crystal; symmetry; method; result
α-cuprous aluminum tetrachloride; -; DFT (r2SCAN); "highest lattice vibrational frequency 511 cm^-1; ⟨ωph⟩ 195 cm^-1; Debye temperature θD from the average phonon frequency 374 K; largest phonon band gap 120 cm^-1; vibrational energy at 0 K 36.3 meV/atom; mass-specific isochoric heat capacity at 298 K 0.581 J g⁻¹ K⁻¹"
Na-Zn-Sn compound Na₆ZnSn₂; C2/m; hybrid DFT (HSE06); "high-frequency dielectric constant 14.8; index of refraction (n) 3.85; birefringence 0.690; below-bandgap Fresnel reflectance 0.345; electronic polarisability 49.5 Å³ per formula unit"
Dy₃S₂Cl₅; Pnma; DFT (r2SCAN); mass-specific isochoric heat capacity at 298 K 0.321 J g⁻¹ K⁻¹
zirconium rhodium silicide (ZrRhSi); Pnma; DFT (r2SCAN); phonon energy at 50% accumulation of the 77 K electrical resistivity 16 meV